First-principles data

Mg6In2N (Fm-3m) by r²SCAN -> nearest-neighbour bond length d(Mg–N) 2.15 Å, nearest-neighbour bond length d(Mg–In) 3.12 Å
RbK3F4 (Cmmm) by r²SCAN -> nearest-neighbour bond length d(K–F) 2.65 Å, nearest-neighbour bond length d(Rb–F) 2.75 Å
Sr2Mn2CuAs2O2 (I-4m2) by r²SCAN -> nearest-neighbour bond length d(Mn–O) 2.03 Å, nearest-neighbour bond length d(Cu–As) 2.51 Å, nearest-neighbour bond length d(Mn–As) 2.51 Å, nearest-neighbour bond length d(Sr–O) 2.63 Å
1T-Li2NiO2 by r2SCAN+U -> nearest-neighbour bond length d(Li–O) 1.89 Å, nearest-neighbour bond length d(Ni–O) 2.14 Å